Simulation summary

formula	symmetry	method	result
Y15Ag16GaSe32	P1, no. 1	revTPSS	density 6.08 g/cm³
NaIr2Si2	I4/mmm	DFT-r2SCAN	density 9.47 g/cm³; energy above competing phases -43 meV/atom; cohesive energy 5.60 eV/atom; states at Fermi level 0.45 per eV per atom
MnSn4	I4/mmm, no. 139	DFT-r2SCAN	density 6.90 g/cm³; energy above competing phases 70 meV/atom; cohesive energy 3.21 eV/atom; states at Fermi level 0.39 per eV per atom
ScGeTe3	R-3, no. 148	r2SCAN+rVV10	density 5.36 g/cm³; energy above competing phases -24 meV/atom; cohesive energy 3.93 eV/atom
MoSi2-type Au2Al	-	DFT-r2SCAN	density 14.22 g/cm³; energy above competing phases 18 meV/atom; cohesive energy 3.79 eV/atom; states at Fermi level 0.22 per eV per atom
AcNiSn	Pnma	DFT-r2SCAN	density 9.21 g/cm³; energy above competing phases 65 meV/atom; cohesive energy 4.34 eV/atom; states at Fermi level 0.76 per eV per atom
Y6Fe2In	Immm, no. 71	r2SCAN+rVV10	density 5.37 g/cm³; energy above competing phases 46 meV/atom; cohesive energy 4.42 eV/atom; states at Fermi level 0.74 per eV per atom
HgSnS3	C222_1, no. 20	DFT-r2SCAN	density 5.06 g/cm³; energy above competing phases 60 meV/atom; cohesive energy 2.82 eV/atom